Calculated properties

* Pb₆SiSe₈ (space group No. 216): MACE-MPA-0 (machine-learned potential) bulk modulus 12 GPa
* Zn₆S₃Se₂Te (space group No. 160): Stillinger-Weber (force field) bulk modulus 92 GPa
* CoNi3 (space group P4/nmm): GGA-PBEsol bulk modulus 235 GPa
* MnFe₅Ga₄ (space group No. 123): GGA-PBEsol bulk modulus 205 GPa
* BaYAlO₄ (space group No. 107): SevenNet-l3i5 (machine-learned potential) bulk modulus 112 GPa
* YCuGeS₃ (space group No. 11): PET-MAD-S 1.6 (machine-learned potential) bulk modulus 45 GPa
* Ba₂CoLiN (space group No. 123), lattice fixed to that of Ba₂CoAgN: BEEF-vdW bulk modulus 45 GPa
* VSi (space group No. 198): r²SCAN bulk modulus 190 GPa
* Y3Tl (space group Pm-3m): PET-OMat-S (machine-learned potential) bulk modulus 46 GPa
* UCo₂Ge₂ (space group No. 123): MACE-MPA-0 (machine-learned potential) bulk modulus 142 GPa
* Hf₃Rh (space group No. 63), lattice fixed to that of Ti₃Rh: GGA-PBEsol bulk modulus 298 GPa
* Fe₃Al₂B₂ (space group No. 65): MACE-MPA-0 (machine-learned potential) bulk modulus 176 GPa
* CoGaAl₂ (space group No. 63): PET-OMat-S (machine-learned potential) bulk modulus 103 GPa
* BeLi₂GeSe₄ (space group No. 40): MACE-MPA-0 (machine-learned potential) (remark: doubtful: it relaxed to a cell whose proportions differ from the given one's by over 8%) bulk modulus 19 GPa
* SrCoHgGa₂ (space group No. 123): MACE-MPA-0 (machine-learned potential) bulk modulus 65 GPa
* KLiTlP (space group No. 160): GGA-PBEsol bulk modulus 23 GPa